DFT results

| Compound | Symmetry | Case | Theory | Remark | Result |
|---|---|---|---|---|---|
| B2O3-I | - | - | r2SCAN meta-GGA | - | rms displacement along one axis at 298 K (B) 0.081 Å; rms displacement along one axis at 298 K (O) 0.090 Å |
| palladium tin selenide (PdSnSe3) | #12 | - | r2SCAN+rVV10 | - | mean on site force constant (Pd) 164 N/m; mean on site force constant (Sn) 195 N/m; mean on site force constant (Se) 130 N/m |
| WMo2Se6 | P3m1 | - | r2SCAN+rVV10 | - | formation energy -0.70 eV per atom |
| pyrochlore Sn2Bi2O7 | #227 | holes in the valence band | r2SCAN with spin–orbit coupling | The holes are so heavy that they may hop rather than move in bands, which the calculation assumes | highest power factor over relaxation time (300 K) 23 ×10¹⁰ W/(m K² s); highest power factor over relaxation time (600 K) 24 ×10¹⁰ W/(m K² s); highest power factor over relaxation time (900 K) 22 ×10¹⁰ W/(m K² s) |